Task: estimate the r2SCAN-D4//rev-vdW-DF2 result for solid Tb(diglyme)(hfac)3 (molecular crystal, space group Pna2₁ (C₂ᵥ⁹, No. 33), Z = 4) (remark: the same calculation in rev-vdW-DF2 missed its lab check on differences between like compounds).
Answer: energy of sublimation in the static-lattice approximation 142.0 kJ mol⁻¹, sublimation enthalpy at 298 K, estimated as the static lattice energy magnitude minus 2RT 137.1 kJ mol⁻¹ and dispersion component (D4) of the static energy of sublimation 81.3 kJ mol⁻¹

Q: What does rev-vdW-DF2 give for the sublimation 1/2 Ti2(C8H14NO2)2(OiPr)6(s) → TiC17H35NO5(g) (C8H14NO2 has SMILES COCCN=C(C)C=C(C)[O-]) (molecular crystal, space group P-1, 1 formula unit per primitive cell, hypothetical packing copied from the Zr analogue) (remark: this method missed its lab check on differences between like compounds; this functional's sublimation energies depend on the pseudopotentials)?
A: The energy of sublimation in the static-lattice approximation is 137.8 kJ mol⁻¹ and the molar sublimation enthalpy Δ_subH_m(298 K) is 132.9 kJ mol⁻¹.

Q: What does PBE0-D4//rev-vdW-DF2 give for the sublimation 1/2 Ti2(dmae)4(C2H4O2)2(s) → TiC10H24N2O4(g) (C2H4O2 has SMILES [O-]CC[O-]) (P$\bar{1}$ molecular crystal with 1 formula unit in the primitive unit cell) (remark: the same calculation in rev-vdW-DF2 missed its lab check on differences between like compounds)?
A: The energy of sublimation in the static-lattice approximation is 122.9 kJ mol⁻¹ and the molar sublimation enthalpy Δ_subH_m(298 K) is 119.1 kJ mol⁻¹.

Q: What does r2SCAN+rVV10//rev-vdW-DF2 give for solid Mn(C9H9S)(CO)3 (molecular crystal, space group P21/m, 2 formula units per primitive cell) (remark: the same calculation in rev-vdW-DF2 missed its lab check on differences between like compounds)?
A: The energy of sublimation in the static-lattice approximation is 117.4 kJ mol⁻¹ and the molar sublimation enthalpy Δ_subH_m(298 K) is 112.2 kJ mol⁻¹.

Task: estimate the r2SCAN+rVV10//rev-vdW-DF2 result for solid La(hmds)(C5Me5)2 (molecular crystal, space group P-3, 6 formula units per primitive cell) (remark: the same calculation in rev-vdW-DF2 missed its lab check on differences between like compounds).
Answer: energy of sublimation in the static-lattice approximation 153.1 kJ mol⁻¹ and sublimation enthalpy at 298 K, estimated as the static lattice energy magnitude minus 2RT 148.2 kJ mol⁻¹

Task: estimate the PBE0-D4//rev-vdW-DF2 result for solid Hf(C11H20N3)(iPr-guan)(NMe2)2 (C11H20N3 has SMILES CC(C)(C)n1ccn(C(C)(C)C)c1=[N-]) (molecular crystal, P212121 symmetry, 4 formula units per primitive cell, putative structure isotypic with the Ti analogue) (remark: the same calculation in rev-vdW-DF2 missed its lab check on differences between like compounds).
Answer: energy of sublimation in the static-lattice approximation 118.8 kJ mol⁻¹, sublimation enthalpy at 298 K, estimated as the static lattice energy magnitude minus 2RT 113.8 kJ mol⁻¹ and dispersion component (D4) of the static energy of sublimation 141.8 kJ mol⁻¹

Task: estimate the r2SCAN-D4//rev-vdW-DF2 result for the sublimation Al2(C8H18As)2(Et)4(s) → Al2(C8H18As)2(Et)4(g) (C8H18As has SMILES CC(C)(C)[As-]C(C)(C)C) (molecular crystal, space group P2/c, Z = 2 in the primitive cell, hypothetical structure based on the In analogue) (remark: the same calculation in rev-vdW-DF2 missed its lab check on differences between like compounds).
Answer: energy of sublimation in the static-lattice approximation 134.6 kJ mol⁻¹, sublimation enthalpy at 298 K, estimated as the static lattice energy magnitude minus 2RT 129.6 kJ mol⁻¹ and dispersion component (D4) of the static energy of sublimation 97.8 kJ mol⁻¹

Q: What does rev-vdW-DF2 give for the sublimation Ca2(iPr-guan)4(s) → Ca2(iPr-guan)4(g) (molecular crystal, space group P$\bar{1}$, Z = 2 in the primitive cell, hypothetical structure based on the Sr analogue) (remark: this method missed its lab check on differences between like compounds; this functional's sublimation energies depend on the pseudopotentials)?
A: The energy of sublimation in the static-lattice approximation is 191.9 kJ mol⁻¹, the sublimation enthalpy at 298 K, estimated as the static lattice energy magnitude minus 2RT is 186.9 kJ mol⁻¹, the crystal dissociation energy into unrelaxed monomers is 210.8 kJ mol⁻¹ and the energy change on relaxing an isolated molecule from its crystal geometry is -18.9 kJ mol⁻¹.

Q: What does r2SCAN-D4//rev-vdW-DF2 give for solid Pb(C4H10NS)2 (C4H10NS has SMILES CN(C)CC[S-]) (molecular crystal, space group P212121, 4 formula units per primitive cell, an ordered model of a disordered crystal) (remark: the same calculation in rev-vdW-DF2 missed its lab check on differences between like compounds)?
A: The energy of sublimation in the static-lattice approximation is 119.6 kJ mol⁻¹, the molar sublimation enthalpy Δ_subH_m(298 K) is 116.0 kJ mol⁻¹ and the dispersion component (D4) of the static energy of sublimation is 65.7 kJ mol⁻¹.

Q: What does r2SCAN+rVV10//rev-vdW-DF2 give for the sublimation Hf2(C8H20N2Si)4(s) → Hf2(C8H20N2Si)4(g) (C8H20N2Si has SMILES CC(C)[N-][Si](C)(C)[N-]C(C)C) (molecular crystal, space group P21/c, 4 formula units per primitive cell, hypothetical packing copied from the Zr analogue) (remark: the same calculation in rev-vdW-DF2 missed its lab check on differences between like compounds)?
A: The energy of sublimation in the static-lattice approximation is 199.0 kJ mol⁻¹ and the sublimation enthalpy at 298 K, estimated as the static lattice energy magnitude minus 2RT is 194.0 kJ mol⁻¹.

Q: What does PBE0-D4//rev-vdW-DF2 give for the sublimation 1/2 Li2(C10H18N3)2(s) → LiC10H18N3(g) (C10H18N3 has SMILES CN(C)Cc1ccc(CN(C)C)[n-]1) (crystalline molecular solid, P21/c symmetry, primitive-cell Z = 4) (remark: the same calculation in rev-vdW-DF2 missed its lab check on differences between like compounds)?
A: The energy of sublimation in the static-lattice approximation is 191.3 kJ mol⁻¹ and the sublimation enthalpy at 298 K, estimated as the static lattice energy magnitude minus 2RT is 186.3 kJ mol⁻¹.

Task: estimate the rev-vdW-DF2 result for the sublimation 1/3 Zn3(C5H12N3)3(Et)3(s) → ZnC7H17N3(g) (C5H12N3 has SMILES CN(C)C(=[N-])N(C)C) (crystalline molecular solid, P$\bar{1}$ symmetry, primitive-cell Z = 2) (remark: this method missed its lab check on differences between like compounds; this functional's sublimation energies depend on the pseudopotentials).
Answer: energy of sublimation in the static-lattice approximation 143.8 kJ mol⁻¹ and sublimation enthalpy at 298 K, estimated as the static lattice energy magnitude minus 2RT 138.8 kJ mol⁻¹

Q: What does PBE0-D4//rev-vdW-DF2 give for solid Lu(iPr-guan)3 (molecular crystal, space group P-1, 2 formula units per primitive cell, hypothetical packing copied from the Er analogue) (remark: the same calculation in rev-vdW-DF2 missed its lab check on differences between like compounds)?
A: The energy of sublimation in the static-lattice approximation is 118.5 kJ mol⁻¹, the molar sublimation enthalpy Δ_subH_m(298 K) is 115.0 kJ mol⁻¹ and the dispersion component (D4) of the static energy of sublimation is 152.3 kJ mol⁻¹.

Q: What does rev-vdW-DF2 give for the sublimation In2(C8H15N2)2(Me)4(s) → In2(C8H15N2)2(Me)4(g) (C8H15N2 has SMILES CC(C)(C)N=C1CCC[N-]1) (molecular crystal, space group P21/c, Z = 4 in the primitive cell, hypothetical structure based on the Al analogue) (remark: this method missed its lab check on differences between like compounds; the real compound may be bridged, and far less volatile; this functional's sublimation energies depend on the pseudopotentials)?
A: The energy of sublimation in the static-lattice approximation is 141.5 kJ mol⁻¹, the sublimation enthalpy at 298 K, estimated as the static lattice energy magnitude minus 2RT is 136.5 kJ mol⁻¹, the crystal dissociation energy into unrelaxed monomers is 149.6 kJ mol⁻¹ and the energy change on relaxing an isolated molecule from its crystal geometry is -8.2 kJ mol⁻¹.